## trigonal Hf2 Nb2 S10 Zr1 in No. 156, Ta incorporated on the Nb sublattice (Ta_{Nb}) (site 1 of 2), sublattice concentration 1/6
HSE06+D3(BJ) results
remark: doubtful: it includes the strain energy of another functional's geometry
substitution energy E_sub: -0.16 eV

## NiAl3 in Pnma, Cd substituting for Al (3-fold site), 1 in 24
mBEEF results
remark: doubtful: it includes the strain energy of another functional's geometry
substitution energy E_sub: 1.07 eV

## Nb3B4 in C2/m, F substituting for B (9-fold site), 1 in 20
r2SCAN results
substitution energy E_sub: 0.68 eV

## monoclinic Ca3 La1 Pt8 in No. 8, Sr incorporated on the Ca sublattice (Sr_{Ca}) (next to 4 Ca and 12 Pt), sublattice concentration 1/9
TM results
remark: doubtful: it includes the strain energy of another functional's geometry
substitution energy E_sub: 0.25 eV

## tetragonal Au1 In3 Pd12 in No. 123, Zn incorporated on the In sublattice (Zn_{In}) (site 2 of 2), sublattice concentration 1/6
PET-MAD-S 1.6 (machine-learned potential) results
substitution energy E_sub: 0.69 eV

## trigonal Al1 Ga2 N3 in No. 157, Si incorporated on the Ga sublattice (Si_{Ga}) (site 1 of 2), sublattice concentration 1/12
SCAN+rVV10 results
remark: doubtful: it includes the strain energy of another functional's geometry
substitution energy E_sub: 0.66 eV

## Cd2SnO4 in Pbam, Tl substituting for Cd, 1 in 8
PET-OMat-S (machine-learned potential) results
substitution energy E_sub: 1.40 eV

## rhombohedral Ba2 Bi1 O6 Ta1 in No. 148, Ir incorporated on the Ta sublattice (Ir_{Ta}), sublattice concentration 1/4
MACE-MPA-0 (machine-learned potential) results
substitution energy E_sub: 8.23 eV

## hexagonal Fe1 Ni3 in No. 194, Mn incorporated on the Fe sublattice (Mn_{Fe}), sublattice concentration 1/6
PBEsol results
substitution energy E_sub: 0.01 eV

## ringwoodite (Mg₂SiO₄), Co incorporated on the Si sublattice (Co_{Si}), sublattice concentration 1/8
r2SCAN+rVV10 results
substitution energy E_sub: 6.69 eV

## SrPtZn in P63/mmc, Mg substituting for Zn, 1 in 8
PET-MAD-S 1.6 (machine-learned potential) results
substitution energy E_sub: 0.33 eV

## orthorhombic As3 In1 Rh4 Sr2 in No. 21, Ru incorporated on the Rh sublattice (Ru_{Rh}) (site 2 of 3), sublattice concentration 1/12
r2SCAN results
substitution energy E_sub: 0.31 eV

## trigonal ordered In₀.₅Ga₀.₂₅Al₀.₂₅As in No. 156, Mg incorporated on the In sublattice (Mg_{In}) (site 1 of 2), sublattice concentration 1/8
PBEsol results
substitution energy E_sub: -0.09 eV

## triclinic ordered Mg₀.₂₅Cd₀.₅Zn₀.₂₅Te in No. 1, In incorporated on the Mg sublattice (In_{Mg}), sublattice concentration 1/4
LDA results
remark: doubtful: it includes the strain energy of another functional's geometry
substitution energy E_sub: 1.80 eV

## Ru3Ir in P63/mmc, Fe substituting for Ru, 1 in 18
PET-OMat-S (machine-learned potential) results
substitution energy E_sub: 0.13 eV

## tetragonal Bi5 Ca8 S1 in No. 82, Pb incorporated on the Bi sublattice (Pb_{Bi}) (site 1 of 2), sublattice concentration 1/10
PET-OMAD-S (machine-learned potential) results
substitution energy E_sub: 1.23 eV

## Ge9Si in I-4, P substituting for Si, 1 in 4
PBEsol results
remark: doubtful
substitution energy E_sub: 0.15 eV

## orthorhombic O4 Sc2 Y1 in No. 63, P incorporated on the O sublattice (P_{O}) (next to 2 Sc and 2 Y), sublattice concentration 1/24
LDA results
remark: doubtful: it includes the strain energy of another functional's geometry
substitution energy E_sub: 6.08 eV

## monoclinic Co2 Fe1 In1 N1 in No. 10, Al incorporated on the Co sublattice (Al_{Co}), sublattice concentration 1/12
MACE-MPA-0 (machine-learned potential) results
substitution energy E_sub: -0.05 eV

## rhombohedral Ti1 V7 in No. 166, Hf incorporated on the Ti sublattice (Hf_{Ti}), sublattice concentration 1/4
PET-OMAD-S (machine-learned potential) results
substitution energy E_sub: 0.53 eV

## cubic Au1 Cu4 La1 in No. 216, Pt incorporated on the Au sublattice (Pt_{Au}), sublattice concentration 1/4
PET-OMat-S (machine-learned potential) results
substitution energy E_sub: -0.29 eV

## rhombohedral Fe1 Ni4 in No. 166, Cu incorporated on the Ni sublattice (Cu_{Ni}) (next to 3 Fe and 9 Ni), sublattice concentration 1/28
PET-OMat-S (machine-learned potential) results
substitution energy E_sub: 0.28 eV

## Ni2 Ta1 Te3, Mn incorporated on the Ni sublattice (Mn_{Ni}) (9-fold site) in a sheet, sublattice concentration 1/12
WC results
remark: doubtful: it includes the strain energy of another functional's geometry
substitution energy E_sub: 0.83 eV

## tetragonal Al2 Ga1 Hf1 in No. 139, Zn incorporated on the Al sublattice (Zn_{Al}), sublattice concentration 1/18
r2SCAN results
substitution energy E_sub: 0.57 eV